[WC] RePt (space group Pmma): D(E) averaged from about 0.2 eV below to about 0.2 eV above EF = 0.878 states/eV per atom, mean magnitude of the group velocity on the Fermi surface = 3.690 10⁵ m/s
[r2SCAN] TaGe (space group P63/mmc): D(E) averaged from about 0.2 eV below to about 0.2 eV above EF = 0.832 states/eV per atom
[r2SCAN] TaInS₂ (space group P6̄m2): D(E) averaged from about 0.2 eV below to about 0.2 eV above EF = 0.341 states/eV per atom, mean magnitude of the group velocity on the Fermi surface = 5.119 10⁵ m/s
[optB88-vdW] Ta₂VNbC₂ (space group P3m1): D(E) averaged from about 0.2 eV below to about 0.2 eV above EF = 0.391 states/eV per atom
[r2SCAN] rock salt SnAs (space group Fm3̄m), under 1.5 GPa: D(E) averaged from about 0.2 eV below to about 0.2 eV above EF = 0.302 states/eV per atom, mean magnitude of the group velocity on the Fermi surface = 15.26 10⁵ m/s, polarization-averaged intraband plasma energy = 8.911 eV, directionally averaged resistivity–mean free path product = 9.504 10⁻¹⁶ Ω m²
[r2SCAN] NbZr₂CN₂ (space group P3m1): D(E) averaged from about 0.2 eV below to about 0.2 eV above EF = 0.305 states/eV per atom
[WC] C15 NaPt2 (space group Fd-3m) (remark: doubtful): D(E) averaged from about 0.2 eV below to about 0.2 eV above EF = 0.407 states/eV per atom
[PBE] yuanjiangite (AuSn), +3% (112̄0) biaxial strain: D(E) averaged from about 0.2 eV below to about 0.2 eV above EF = 0.362 states/eV per atom, mean magnitude of the group velocity on the Fermi surface = 10.70 10⁵ m/s, average in-plane stress (tensile positive) = 2.157 GPa
[PBE] α-Ga, shear strain of +3.6% between the [010] and [001] directions: D(E) averaged from about 0.2 eV below to about 0.2 eV above EF = 0.225 states/eV per atom, mean magnitude of the group velocity on the Fermi surface = 7.430 10⁵ m/s, strain energy per atom = 2.710 meV per atom, shear stress = 1.187 GPa
[PBEsol] Zr2Ni (space group I4/mcm), at 1.5 GPa: D(E) averaged from about 0.2 eV below to about 0.2 eV above EF = 1.012 states/eV per atom, polarization-averaged intraband plasma energy = 3.526 eV, in-plane Drude plasma frequency = 3.633 eV, ωp ∥ c = 3.303 eV, directionally averaged resistivity–mean free path product = 11.44 10⁻¹⁶ Ω m², ρλ figure of merit for basal-plane transport = 10.93 10⁻¹⁶ Ω m²
[LDA] L12 ZrIr3 (space group Pm-3m), -1.5% biaxial strain in the (001) plane: D(E) averaged from about 0.2 eV below to about 0.2 eV above EF = 0.631 states/eV per atom, mean magnitude of the group velocity on the Fermi surface = 5.613 10⁵ m/s, strain energy per atom = 9.868 meV per atom, average in-plane stress (tensile positive) = -7.165 GPa
[PBE] Ta₂NbRu₃ (space group P4/mmm): D(E) averaged from about 0.2 eV below to about 0.2 eV above EF = 0.743 states/eV per atom